Simulation summary

hexagonal MoNbN2 (space group P-6m2, hexagonal), ε_biax = +1% in the (0001) plane; GGA-PBEsol; εzz (z normal to the (0001) plane): -0.645 %
LuMo6S8 (space group R-3), +2.4% biaxial strain in the (0001) plane; DFT-LDA; εzz (z normal to the (0001) plane): -1.353 %
hexagonal TiSeTe (space group P-6m2, hexagonal), ε_biax = +1.5% in the (0001) plane; rev-vdW-DF2; εzz (z normal to the (0001) plane): -1.125 %
rhombohedral AlInMgO4 (space group R3m, rhombohedral), ε_biax = +0.8% in the (0001) plane; GGA-PBEsol; εzz (z normal to the (0001) plane): -0.682 %